DFT results

DFT-PBEsol gives Cd_Al (site 1 of 3) in tetragonal Ru-Cu-Al compound Ru7CuAl6 [#123] (16.7% Cd substitution) a D(E) averaged from about 0.4 eV below to about 0.4 eV above EF of 0.963 states/eV per atom.

DFT-PBEsol gives As_S in a sheet of niobium disulphide (1 of 24 replaced) a D(E) averaged from about 0.4 eV below to about 0.4 eV above EF of 0.458 states/eV per atom.

DFT-r2SCAN predicts that V_Nb^{×} (site 1 of 2) in hexagonal zirconium niobium nitride ZrNb3N4 [#187] (32-atom host supercell) has a D(E) averaged from about 0.4 eV below to about 0.4 eV above EF of 0.293 states/eV per atom.

HISS gives C_N in rhombohedral zirconium niobium nitride ZrNb2N3 [#155] (16.7% C substitution) a D(E) averaged from about 0.4 eV below to about 0.4 eV above EF of 0.281 states/eV per atom.

BEEF-vdW predicts that Si substituting for Ge in CaRh6Ge3Sb [P-6m2] (1 in 9) has a D(E) averaged from about 0.4 eV below to about 0.4 eV above EF of 0.399 states/eV per atom.

HISS gives monoclinic rubidium copper hafnium telluride Rb2Cu2HfTe4 [#12] a D(E) averaged from about 0.4 eV below to about 0.4 eV above EF of 0.025 states/eV per atom.

DFT-PBEsol predicts that S_N (site 3 of 4) in triclinic ordered Hf0.875Zr0.125N [#2] (1 of 16 replaced) has a D(E) averaged from about 0.4 eV below to about 0.4 eV above EF of 0.313 states/eV per atom.

r2SCAN+D3(BJ)-ATM predicts that O substituting for N (next to 4 Sc and 2 Ti) in Sc2Ti2N3 [P-1] (1 in 15) has a D(E) averaged from about 0.4 eV below to about 0.4 eV above EF of 0.395 states/eV per atom.

optB86b-vdW gives tetragonal Zr-Ag-Zn compound Zr3AgZn2 [#123] a D(E) averaged from about 0.4 eV below to about 0.4 eV above EF of 0.889 states/eV per atom.

r2SCAN+D3(BJ)-ATM gives Cu_Y^{×} in hexagonal magnesium yttrium copper germanide Mg3Y3CuGe2 [#189] (27-atom host supercell) a D(E) averaged from about 0.4 eV below to about 0.4 eV above EF of 0.294 states/eV per atom.

DFT-HSE06 predicts that Pt_Pd (site 3 of 7) in orthorhombic Pd-Cu compound Pd13Cu3 [#38] (1 of 26 replaced) has a D(E) averaged from about 0.4 eV below to about 0.4 eV above EF of 0.888 states/eV per atom.

DFT-r2SCAN gives tetragonal Ta-Mo compound TaMo3 [#123] a D(E) averaged from about 0.4 eV below to about 0.4 eV above EF of 0.503 states/eV per atom.

GFN1-xTB (tight binding) gives Ge15C [P1] a D(E) averaged from about 0.4 eV below to about 0.4 eV above EF of 0.095 states/eV per atom.

DFT-r2SCAN gives orthorhombic ordered Ta1.5Nb0.5WRu [#25] a D(E) averaged from about 0.4 eV below to about 0.4 eV above EF of 0.488 states/eV per atom.

GAM gives Sb_P (next to 4 Cu and 3 Zr) in triclinic zirconium copper phosphide Zr2Cu2P3 [#2] (1 of 12 replaced) a D(E) averaged from about 0.4 eV below to about 0.4 eV above EF of 0.385 states/eV per atom.

DFT-PBEsol gives O_N in rhombohedral hafnium zirconium nitride HfZr2N [#166] (1 of 7 replaced) a D(E) averaged from about 0.4 eV below to about 0.4 eV above EF of 0.955 states/eV per atom.